DFT results

Compound  Case  Theory  Remark  Activation energy of non-dissociative desorption at 250 °C (Arrhenius) [eV]  log10 of the molecular desorption rate constant in s⁻¹ at 150 °C  log10 of the molecular desorption rate constant in s⁻¹ at 250 °C  log10 of the molecular desorption rate constant in s⁻¹ at 350 °C  log10 of the molecular desorption rate constant in s⁻¹ at 450 °C
amorphous Si3N4 with 4.3 NH2 and 4.3 NH per nm²  Si2H6 adsorbed, 1.16 nm² cell  transition-state theory on ωB97M-V//r²SCAN+rVV10  not checked against measurements; one patch of a glass that a learned potential made; the slab has a lower form  0.46  10.3  11.4  12.1  12.6